First-principles data

At the HSEsol level, the (101) surface plane of Bi2 Co1 Ti4 (I4/mcm, tetragonal) (4.4 Å thick) (remark: doubtful: it includes the strain energy of another functional's geometry) shows a surface formation energy of 1.58 J/m².
At the MACE-MPA-0 (machine-learned potential) level, the (110) surface plane of ordered MgSe<sub>0.5</sub>Te<sub>0.5</sub> (I-42d, tetragonal) (8.8 Å thick) shows a surface formation energy of 0.36 J/m².
At the HSE06 level, the (101) surface plane of Al1 N1 Ni1 O1 (P4/nmm, tetragonal) (9.4 Å thick) (remark: doubtful: it includes the strain energy of another functional's geometry) shows a surface formation energy of 0.65 J/m².
At the r2SCAN level, the (100) surface of Ti2MoAl3 (Cmmm) (4.1 Å film) shows a surface formation energy of 1.75 J/m².
At the LDA (VWN) level, the (110) surface plane of Au1 In1 Pd1 Y1 (F-43m, cubic) (9.6 Å thick) (remark: doubtful: it includes the strain energy of another functional's geometry) shows a surface formation energy of 1.24 J/m².
According to SCAN+rVV10, the (100) surface plane of Sb1 Sc1 Te1 (I4/mmm, tetragonal) (10.3 Å thick) (remark: doubtful: it includes the strain energy of another functional's geometry) has a surface formation energy of 0.85 J/m².
At the BEEF-vdW level, the (001) surface plane of Mo5 Nb6 W1 (Immm, orthorhombic) (20.3 Å thick) (remark: doubtful: it includes the strain energy of another functional's geometry) shows a surface formation energy of 2.66 J/m².
At the LDA level, the (100) surface plane of Pt2 Sn1 Y2 (P4/mbm, tetragonal) (7.6 Å thick) (remark: doubtful: it includes the strain energy of another functional's geometry) shows a surface formation energy of 1.62 J/m².
According to PET-OMat-S (machine-learned potential), the (10-11) surface of Ir4Rh (R-3m) (7.0 Å film) has a surface formation energy of 2.77 J/m².
According to PBEsol, the (100) surface plane of Al1 Ta1 Y1 (P4/nmm, tetragonal) (6.1 Å thick) has a surface formation energy of 1.80 J/m².
At the HSE06 level, the (311) surface plane of L12 Pt<sub>3</sub>In (6.0 Å thick) (remark: doubtful: it includes the strain energy of another functional's geometry) shows a surface formation energy of 1.75 J/m².
According to LDA, the (100) surface of Sc5GeTe4 (I4/m) (9.1 Å film) (remark: doubtful: it includes the strain energy of another functional's geometry) has a surface formation energy of 0.96 J/m².
At the MACE-MPA-0 (machine-learned potential) level, the (110) surface plane of Ag4 Al3 Cu1 (P2/m, monoclinic) (7.4 Å thick) (remark: doubtful: the cells may differ in a second way, such as a distortion that only some of them made, so their differences needn't come from the stated change) shows a surface formation energy of 0.68 J/m².
According to rev-vdW-DF2, the (001) surface plane of ordered K<sub>0.5</sub>Li<sub>0.5</sub>CuCl<sub>2</sub> (I222, orthorhombic) (12.0 Å thick) (remark: doubtful: it includes the strain energy of another functional's geometry) has a surface formation energy of 0.19 J/m².
According to HSE06, the (11-20) surface plane of Ge1 Hf1 Ir1 (P6<sub>3</sub>mc, hexagonal) (10.6 Å thick) (remark: doubtful: it includes the strain energy of another functional's geometry) has a surface formation energy of 1.47 J/m².
At the PBEsol level, the (010) surface plane of ordered Cd<sub>0.25</sub>Zn<sub>0.75</sub>S<sub>0.5</sub>Se<sub>0.5</sub> (Cm, monoclinic) (5.9 Å thick) shows a surface formation energy of 0.46 J/m².
At the r2SCAN level, the (100) surface of Rb2NbO3F (I4mm) (10.0 Å film) shows a surface formation energy of 0.67 J/m².
According to GAM, the (100) surface plane of Co1 Ge2 Ir1 La1 (I-4m2, tetragonal) (8.2 Å thick) (remark: doubtful: it includes the strain energy of another functional's geometry) has a surface formation energy of 1.26 J/m².
At the HSE06 level, the (010) surface plane of Ag2 Cr2 Mn1 S6 (C2/m, monoclinic) (5.1 Å thick) (remark: doubtful) shows a surface formation energy of 0.69 J/m².
At the PBEsol level, the (110) surface plane of Cu1 Ni1 Y1 (Pmma, orthorhombic) (9.4 Å thick) shows a surface formation energy of 1.40 J/m².
According to PBEsol, the (10-10) surface of FeCo3Pd2 (P-3m1) (6.8 Å film) has a surface formation energy of 2.15 J/m².
At the PBEsol level, the (100) surface plane of Ag8 In2 Mg1 (C2/m, monoclinic) (7.2 Å thick) shows a surface formation energy of 0.96 J/m².
At the PBEsol level, the (10-10) surface plane of Cu2 Ir1 Mg3 (P-3m1, trigonal) (3.8 Å thick) shows a surface formation energy of 1.26 J/m².
At the r2SCAN level, the (001) surface plane of Na2 O3 Ti1 (C2/c, monoclinic) (5.0 Å thick) shows a surface formation energy of 0.89 J/m².